DFT results

formula; space group; system; method; result
AlCu2GaS2Se2; C2, No. 5; -; derived from AMSET without the carriers' screening of phonons (r2SCAN's bands fitted to HSE06's, with spin-orbit coupling), and from the phonons' Boltzmann equation (r2SCAN); peak figure of merit with electrons at 900 K for the lattice scaled from 300 K 0.309
OSn2Zr6; P4/mnc, No. 128; -; DFT-r2SCAN; "density 7.36 g/cm³; energy above competing phases 120 meV/atom; cohesive energy 5.76 eV/atom; states at Fermi level 0.54 per eV per atom"
Pb5Sb8S17; C2/c; -; r2SCAN+rVV10; "lowest optical vibration at Γ 15 cm⁻¹; highest vibration at Γ, with the longitudinal shift 340 cm⁻¹; mean frequency of the polar vibrations 42 cm⁻¹"
AgCaZn; Pnma, No. 62; -; DFT-r2SCAN; "density 5.42 g/cm³; energy above competing phases -1 meV/atom; cohesive energy 2.44 eV/atom; states at Fermi level 0.55 per eV per atom"
GaGeS3; P-31m; -; ensemble Monte Carlo (on r2SCAN's valleys corrected by HSE06); "mean velocity of electrons over their first 50 nm at 100 kV/cm 1.89 10⁷ cm/s; drift velocity of electrons at 100 kV/cm 1.04 10⁷ cm/s"
Bi2HgO4; C2/m; -; DFT-r2SCAN; calculated band gap 2.5 eV
Ga5As3Te3; Cm; temperature: 300; r2SCAN+rVV10; "lattice thermal conductivity in its best direction at 300 K by the Boltzmann equation in r2SCAN 8.80 W/(m K); mean lattice thermal conductivity with one isotope of each element at 300 K by the Boltzmann equation in r2SCAN 8.22 W/(m K); share of the heat-carrying phonons' scattering that is by four-phonon collisions at 300 K by the Boltzmann equation in r2SCAN 6.4 %; free path beyond which half of the heat is carried at 300 K by the Boltzmann equation in r2SCAN 120.9 nm; lattice thermal conductivity along a at 300 K by the Boltzmann equation in r2SCAN 8.09 W/(m K); lattice thermal conductivity along b at 300 K by the Boltzmann equation in r2SCAN 7.31 W/(m K)"
CaRhAl4Si2; P4/mmm; (001) surface; DFT-r2SCAN; work function 3.0 eV
PbSe3; P2_1/m, No. 11; -; HSE06, with r2SCAN's spin-orbit correction; calculated band gap in the photodiode 0.86 eV
CuGd3O6; P-1, No. 2; -; Meep, on r2SCAN+U with the gap of HSE06; "wire grid's extinction ratio at 365 nm 9.6 dB; wire grid's transmittance at 365 nm 76 %"
PdTa; P4/nmm, No. 129; -; DFT-r2SCAN; "mean ε2 of the transitions between bands from 800 to 2500 nm 23.0; mean absorption of a small sphere in water from 700 to 1350 nm 4.3 μm² per μm³; mean absorption of a small sphere in water from 400 to 700 nm 10.5 μm² per μm³"
Bi2CaMgSr; Cmc2_1, No. 36; -; Boltzmann equation in r2SCAN+rVV10; "share of the lattice thermal conductivity that is tunnelling between modes at 300 K by the Boltzmann equation in r2SCAN 5.04 %; ratio of the best direction's lattice thermal conductivity to the worst's at 300 K by the Boltzmann equation in r2SCAN 2.03; lattice thermal conductivity in its worst direction at 300 K by the Boltzmann equation in r2SCAN 1.09 W/(m K); mean width of the phonons, as a share of their frequency, at 300 K by the Boltzmann equation in r2SCAN 2.07 %; mean lattice thermal conductivity in r2SCAN with dispersion forces at 300 K 1.57 W/(m K)"